DFT results

formula & system & method & remark & result \\
\hline
an O vacancy near the interface of amorphous Al2O3 on amorphous InGaZnO4 & 5.1 Å into the amorphous InGaZnO4 from interface 1, at a site bonded to 2 Ga + 2 Zn & HISS & one site in one model; includes a wider rearrangement of the stack; not converged with the cell's size; a lower structure may be missing; the same calculation in HSE06 missed its lab check & defect effective U parameter centered on charge state +1 -1.89 eV \\
interstitial O in amorphous InGaZnO4 (cooled at 270 K/ps) & at a site where it rests at charge 0 as a peroxide ion, with O bonded to Zn at 1.91 Å, Zn at 1.98 Å, and O bonded to Ga at 1.91 Å, Zn at 2.16 Å & DD-PBE0 & a learned potential made the glass; not checked against measurements, and a related check on crystals missed; a single hole may be bound too weakly; one site in one model & effective U parameter (correlation energy) -0.81 eV \\
self-trapped holes (a peroxide at charge +2) in amorphous In-Ga-Zn oxide (In:Ga:Zn = 2:1:3) & on atoms within a few Å of an O site at the top of the valence band, originally bonded to Ga at 1.98 Å, Zn at 2.02 Å, In at 2.22 Å, In at 2.30 Å & HSE06 (relaxed in HSE06) & a learned potential made the glass; not checked against measurements, and a related check on crystals missed; one site in one model & effective U parameter (correlation energy) -0.54 eV \\
N_O defect in a-In-Zn-O (In/Zn = 2/1) & averaged over sites & HSE06 (relaxed in HSE06) & a learned potential made the glass; not checked against measurements, and a related check on crystals missed & effective U parameter (correlation energy) -0.29 eV \\